ordered Mg0.6Zn0.4S0.2Te0.8 (Cm) by DFT-PBEsol -> ΘD (elastic) 213.6 K
EuCa3Zn2 (P4mm) by DFT-PBEsol -> ΘD (elastic) 235.6 K
Ca2YLuCo4Ge4 (C2/m) by PET-OMat-S (machine-learned potential) -> ΘD (elastic) 260.0 K
K2SnSeTe (P21/m) by PET-OMat-S+D3(BJ) (machine-learned potential) -> ΘD (elastic) 146.5 K
strontium calcium cadmium selenide SrCa2Cd3Se6 (C2) by PET-OMat-S+D3(BJ) (machine-learned potential) -> ΘD (elastic) 254.6 K
magnesium lanthanum silver phosphide MgLaAgP2 (P3m1) by DFT-PBEsol -> ΘD (elastic) 354.8 K
NaBZrO4 (I-4) by HISS -> ΘD (elastic) 425.4 K
Nb-Pt compound NbPt (P4/mmm) by DFT-PBEsol -> ΘD (elastic) 385.9 K
TiAg2 (P6/mmm) by DFT-PBEsol -> ΘD (elastic) 290.3 K
ordered Sc0.5In0.5N (P4/nmm) by DFT-r2SCAN -> ΘD (elastic) 637.8 K
Y-Pt-Zn compound Y2PtZn (P4/mmm) by DFT-HSE06 -> ΘD (elastic) 258.5 K
Lu2NbPO8 (P-42m) by MACE-MPA-0+D3(BJ) (machine-learned potential) -> ΘD (elastic) 330.9 K
W-Ru-Al-Ga compound WRu3AlGa (I4/mmm) by PET-MAD-S 1.6 (machine-learned potential) -> ΘD (elastic) 399.1 K
ordered Ta0.25Nb0.75As0.25P0.75 (Pmm2) by DFT-PBEsol -> ΘD (elastic) 492.6 K
ordered Hf0.5Zr0.5WSi2 (Pm) by DFT-PBEsol -> ΘD (elastic) 436.4 K
magnesium silver scandium telluride MgAgScTe3 (Cm) by DFT-PBEsol -> ΘD (elastic) 130.1 K
Ag2SnSTe2 (Cmc21) by DFT-PBEsol -> ΘD (elastic) 161.7 K
ordered Sn0.1Ge0.9 (Imm2) by PET-OMAD-S (machine-learned potential) -> ΘD (elastic) 291.9 K
Ca2AsP7 (P1) by DFT-PBEsol -> ΘD (elastic) 327.6 K
Pt-Cu-Al compound Pt2CuAl (Cmmm) by PET-MAD-S 1.6 (machine-learned potential) -> ΘD (elastic) 333.7 K
zinc gallate (ZnGa2O4) (Imma) by DFT-PBEsol -> ΘD (elastic) 551.3 K
Cu2CdSiO4 (C2/m) by DFT-PBEsol -> ΘD (elastic) 427.9 K
tin cadmium telluride Sn4CdTe5 (I4/m) by DFT-r2SCAN -> ΘD (elastic) 204.2 K
Ba-Zn-Ni compound BaZn2Ni (R-3m) by DFT-PBEsol -> ΘD (elastic) 202.8 K